Simulation summary

compound & symmetry & case & functional & remark & result \\
\hline
a-In-Zn-O (cation ratio In:Zn = 5:1) & - & O atom (bonded to 3 In and 1 Zn; 2.93 Å from the defect) at an O vacancy holding two H (charge +2; as one H on metal and a hydroxyl; the missing O was bonded to 2 In and 1 Zn; nearest metals Zn at 1.9 Å, In at 2.3 Å, In at 2.5 Å, Zn at 2.7 Å and In at 3.4 Å) & HSE06 on r2SCAN geometries & such values missed their lab check; a learned potential made the glass & C_Q (e²qQ/h) of ¹⁷O 5.03 MHz \\
Ti$_2$AlC & P6$_3$/mmc, no. 194 & V_C–Cl complex, Cl coordinated by 6 Ti & PBEsol on rescaled r2SCAN geometries & not checked against measurements & interstitial Cl–vacancy binding energy without zero-point correction (positive = attractive) 2.55 eV; Cl–vacancy binding energy (relative to interstitial Cl, positive for attraction, with r2SCAN ZPE correction) 2.53 eV \\
HfSe$_2$(1L)/In$_2$Te$_3$(1L) stack (polar In$_2$Te$_3$, α-In$_2$Se$_3$ prototype) & - & 2×2 on √3×√3 R30°, polar layer lattice-matched by strain and polarized away from HfSe$_2$, contact on its octahedral side & r2SCAN+rVV10 & not checked against measurements & E$_{VBM}$(HfSe$_2$) − E$_{VBM}$(polar layer) -0.042 eV; valence-band maximum (VBM) energy of HfSe$_2$ aligned to the vacuum beneath the polar layer -4.857 eV; conduction band discontinuity, E$_c$(HfSe$_2$) − E$_c$(polar layer) -0.125 eV; HfSe$_2$ CBM referenced to the vacuum level on the polar-layer side -3.938 eV \\
a Ga vacancy near the interface of Si3N4 on the polar faces of Al0.25Ga0.75N & - & 5.8 Å into the Al0.25Ga0.75N from interface 1, the metal face, (0001), of Al0.25Ga0.75N against Si3N4, at a site bonded to 4 N & HISS & one site in one model; a broken-symmetry spin state; the same calculation in HSE06 missed its lab check & U_eff (q = 0) 0.18 eV \\
Zr & P6$_3$/mmc, no. 194 & stretched along [2$\bar{1}$$\bar{1}$0], otherwise unconstrained & r²SCAN & - & stiffness of the softest long-wavelength acoustic mode at a tensile strain of 4.4% 19.6 GPa \\
(101) surface of α-cristobalite SiO$_2$ with 4.9 Q³ silanols/nm² & - & band of the O-H stretch of hydrogen-bonded OH bonded to Si (one mode per cell) at the reacting site after the step O-SiMe3* + AlCl3 → O-AlCl2* + SiMe3Cl (earlier: SiMe3(NMe2) binds at O-H and loses NMe2 as HNMe2), slab model with a cell area of 1.6 nm² & rev-vdW-DF2 & such values missed their lab check in r2SCAN+rVV10; the product may have lower forms & harmonic normal-mode frequency 3464 cm-1 \\
Al on a Hf site at the (100) twin boundary of monoclinic HfO$_2$ & - & charge state -1, one solute atom per 1.10 nm² & GGA-PBEsol & not checked against measurements; no finite-size charge correction & segregation energy at the most stable site, relative to a substitutional site in bulk HfO$_2$ (negative = favorable segregation) -0.04 eV \\
gaseous TiCl2(NH3) & - & name: amminedichlorotitanium & G0W0@ωB97X-D3(BJ)//ωB97X-D3(BJ) & not checked against measurements & IE of occupied level 7, numbered from the top with degenerate levels merged 14.3 eV; IE of occupied level 8, numbered from the top with degenerate levels merged 18.9 eV; IE of occupied level 9, numbered from the top with degenerate levels merged 23.4 eV; IE of occupied level 10, numbered from the top with degenerate levels merged 30.0 eV \\
cubic BAs & F$\bar{4}$3m, no. 216 & aluminum interstitial migration, path: the lowest for long-range travel, charge +3 & GGA-PBEsol & not checked against measurements & lowest principal value of the elastic dipole difference, saddle point minus orientation-averaged ground state (positive = expansive) -2.3 eV; intermediate principal value of the saddle-point elastic dipole tensor relative to the orientation-averaged ground state (positive = expansive) 6.4 eV; ΔP$_{max}$, largest principal elastic dipole of the transition state after subtracting the orientation-averaged ground-state dipole (positive for dilatation of the crystal) 6.4 eV \\
NH$_3$-promoted aqueous hydrolysis of the Si-Si bond of SiH(SiH$_3$)(OH)-SiH$_3$ (Si cluster model) & - & plus 3 explicit H2O, etchant conc. 1 M, proceeding associatively & DLPNO-CCSD(T)/CBS//B3LYP-D4 plus ωB97M-V/SMD solvation & this method missed its lab check & Δ‡G at 25 °C (greatest increase from the reactants or any preceding local minimum) 64.7 kJ mol⁻¹; log10 of the Eyring rate constant per bond (s⁻¹) at 25 °C and 1 M etchant 1.5 \\
borophosphosilicate glass (Si$_{28}$B$_6$P$_4$O$_{75}$, B:P:Si = 3:2:14) & - & reaction B-O + CH3OH → B-OCH3 + H-O of one molecule with one B-O bond, for the bond that gave the lowest TS in the search & r2SCAN+rVV10 & barely checked against measurements; the glass is a bond-switching model; probably about 0.2 eV too low, to judge by coupled cluster on molecules & barrier height from the molecule's lowest-energy configuration adjacent to the bond 0.98 eV \\
adsorbed AlH(CH$_3$)$_2$ on the aluminum-terminated (110) surface of Al$_3$Ti already bearing 8.6 CH$_3$ per square nanometer & - & periodic surface cell of 1.4 square nanometres & optB88-vdW//rev-vdW-DF2 & the same calculation in rev-vdW-DF2 missed its lab check on clean surfaces; an adsorbed state may be short-lived; the layer has a lower arrangement that the search missed; the layer is metastable; it binds differently on the clean surface & adsorption energy difference from the bare surface (positive if weaker) 0.81 eV \\
ZrN & Fm$\bar{3}$m, no. 225 & cadmium interstitial migration & r²SCAN & - & QTAIM (Bader) net atomic charge of Cd at the saddle point 0.51 e; transition-state cadmium magnetic moment 0 μB; relaxation volume ΔV$_{rel}$ at the transition state 28.7 Å3; closest Cd-N contact in the saddle-point configuration 2.00 Å; closest Cd-Zr contact in the saddle-point configuration 2.36 Å \\
SiHCl$_3$* → SiCl$_3$* + H* on a NiSi(111) slab (Ni/Si-terminated) with a preadsorbed EtCp coverage of 1.9 nm⁻² & - & periodic surface cell of 1.54 square nanometres & harmonic transition-state theory on r2SCAN+rVV10//rev-vdW-DF2 & the same calculation in rev-vdW-DF2 missed its lab check on clean surfaces' barriers; any barrier to entering the layer is left out; the saddle is mainly another motion than the bond's breaking; may be too fast, as any rise to the separated fragments isn't counted & log10(s$_r$) at 300 °C, with s$_r$ the reactive sticking coefficient without blocking by the layer -2.0 \\
C49-TiSi$_2$(021), Si-terminated, with one Si at 0.3 Å depth replaced by Rh & - & setting with a < c < b & rev-vdW-DF2 & this method missed its lab check on pure metals; the real surface would probably be partly covered by its own adatoms & substitution energy of Rh for Si relative to bulk Rh and bulk Si -0.07 eV; ΔE$_{seg}$ (this site minus the equivalent site at 5.1 Å depth) -0.13 eV \\
RhAl/Ga$_{0.67}$Sc$_{0.33}$N/RhAl stack in short circuit ((0001)-oriented wurtzite film, Rh-terminated (001) electrodes) & - & single-domain ordered alloy film of 8 cation planes, less abundant cation in zigzag chains, atomically sharp contacts to CsCl-type RhAl strained to the film & PBEsol on r2SCAN+rVV10 geometries & the same calculation in HSE06 missed its lab check & n-type Schottky barrier with polarisation pointing away from the interface 1.94 eV; φ$_{Bn}$ at the interface where P points from the film into the electrode 1.49 eV; depth of the valence-band maximum below the electrode Fermi level (P away from the interface) 1.08 eV; φ$_{Bp}$ at the interface where P points from the film into the electrode 1.54 eV \\